Simulation summary

r2SCAN+rVV10+SOC run on Nb3Ru4Cu(100) in I4/mmm, #139, 8.8 Å thin film finished: density of electronic states g(E) within roughly 0.2 eV on either side of the Fermi level = 0.643 states/eV per atom
r²SCAN run on Au5Cu4 in I4/mmm, (001) surface, 5.5 Å film (remark: doubtful) finished: density of electronic states g(E) within roughly 0.2 eV on either side of the Fermi level = 0.292 states/eV per atom
HSE run on LuAu4 in I4/m finished: density of electronic states g(E) within roughly 0.2 eV on either side of the Fermi level = 0.222 states/eV per atom
r²SCAN run on WRh8, (110) film, about 11 Å thick ({100} on the underlying cubic axes), with Pd for the outermost Rh finished: density of electronic states g(E) within roughly 0.2 eV on either side of the Fermi level = 0.850 states/eV per atom
r²SCAN run on InSnBi(11-20) in P3m1, #156, 6.8 Å thin film (remark: doubtful) finished: density of electronic states g(E) within roughly 0.2 eV on either side of the Fermi level = 0.297 states/eV per atom
v2-sregTM run on Hf2VC3 in P-3m1, #164 finished: density of electronic states g(E) within roughly 0.2 eV on either side of the Fermi level = 0.377 states/eV per atom
HSE12s run on CaFeC in P4/nmm, #129 finished: density of electronic states g(E) within roughly 0.2 eV on either side of the Fermi level = 0.317 states/eV per atom
HSE run on Si3CSn2(010) in Cm, #8, 7.7 Å thin film finished: density of electronic states g(E) within roughly 0.2 eV on either side of the Fermi level = 0.410 states/eV per atom